DFT results

When a surface Ga atom (bonded to 4 O, and to C of the adsorbate; 0.9 Å below the adsorbate-free surface's top heavy atom) beside intact adsorbed InCp on amorphous InGaZnO4 with 6.9 OH groups/nm² (coverage 0.86 per nm²) is calculated with PBEsol ΔSCF on r2SCAN+rVV10 geometries (remark: its lab check passed, but had no case like this; one small patch, and a learned potential made the glass; the surface is metastable, as it has a lower form; partly dissociated, with a bond stretched by over 18%), the Ga 2p3/2 BE shift from the substrate signal is 0.12 eV.